{"formula": "GeS₂ glass", "case": "reaction Ge-S + NH3 → Ge-NH2 + H-S of one molecule with one Ge-S bond, a single typical 2.23 Å bond between the attacked Ge (bound to 4 S) and the leaving S (bound to 2 Ge, bond angle 109°)", "xc": "transition-state theory on r²SCAN+rVV10", "remark": "not checked against measurements; a learned potential made the glass; a higher saddle may lie on the way; no tunnelling or back reaction", "pre-exponential factor including the ZPE term at 900 °C (log10 of the value in s⁻¹)": 13.7}